First-principles data

Crystal	Symmetry	Theory	Result
Ba2ZnAl4Si3	P-4m2, no. 115	r2SCAN meta-GGA	interband ε2 (3 eV) 18; interband ε2 (5 eV) 6.0
BaLaPdS3	Cmcm	r2SCAN+rVV10	interband ε2 (0.5 eV) 20; interband ε2 (0.75 eV) 3.1; interband ε2 (1 eV) 0.44; interband ε2 (1.25 eV) 1.7; interband ε2 (1.5 eV) 2.0; interband ε2 (2 eV) 1.5
LaMg3Ru	P21/m, no. 11	r2SCAN meta-GGA	interband ε2 (0.5 eV) 80; interband ε2 (0.75 eV) 60; interband ε2 (1 eV) 43; interband ε2 (1.25 eV) 33; interband ε2 (1.5 eV) 25; interband ε2 (2 eV) 18
Hf2Ni2Sb	P4/mbm	r2SCAN meta-GGA	interband ε2 (3 eV) 17; interband ε2 (5 eV) 9.3
La3PtIn11	P4/mmm, no. 123	r2SCAN meta-GGA	interband ε2 (3 eV) 9.0; interband ε2 (5 eV) 7.7
Hf2NbCo	P4/mmm, no. 123	r2SCAN meta-GGA	interband ε2 (3 eV) 16; interband ε2 (5 eV) 11
Ca2Rh3PtSn4	P-4m2, no. 115	r2SCAN meta-GGA	interband ε2 (0.5 eV) 82; interband ε2 (0.75 eV) 51; interband ε2 (1 eV) 39; interband ε2 (1.25 eV) 29; interband ε2 (1.5 eV) 19; interband ε2 (2 eV) 10
Mg2Rh4AlSn	P4/mmm	r2SCAN meta-GGA	interband ε2 (0.5 eV) 16; interband ε2 (0.75 eV) 19; interband ε2 (1 eV) 24; interband ε2 (1.25 eV) 26; interband ε2 (1.5 eV) 24; interband ε2 (2 eV) 18
CaLaIr2Ga	Imm2	r2SCAN meta-GGA	interband ε2 (3 eV) 14; interband ε2 (5 eV) 6.8
Sc4BiP3	P63/mmc	r2SCAN meta-GGA	interband ε2 (0.5 eV) 16; interband ε2 (0.75 eV) 27; interband ε2 (1 eV) 22; interband ε2 (1.25 eV) 11; interband ε2 (1.5 eV) 7.4; interband ε2 (2 eV) 14
Sc4AgAl3	P4/mmm, no. 123	r2SCAN meta-GGA	interband ε2 (3 eV) 11; interband ε2 (5 eV) 6.6
Sc8Ge3Se4S	R-3m, no. 166	r2SCAN meta-GGA	interband ε2 (3 eV) 8.9; interband ε2 (5 eV) 7.3
La3Au2Zn2Si4	Immm	r2SCAN meta-GGA	interband ε2 (3 eV) 15; interband ε2 (5 eV) 8.8
YSn2Te4	Cmcm, no. 63	r2SCAN+rVV10	interband ε2 (3 eV) 24; interband ε2 (5 eV) 5.9
rock-salt LuS	Fm-3m	r2SCAN meta-GGA	interband ε2 (3 eV) 1.7; interband ε2 (5 eV) 3.2
BaPd3Te2	C2/m, no. 12	r2SCAN meta-GGA	interband ε2 (0.5 eV) 49; interband ε2 (0.75 eV) 22; interband ε2 (1 eV) 12; interband ε2 (1.25 eV) 6.6; interband ε2 (1.5 eV) 3.9; interband ε2 (2 eV) 5.5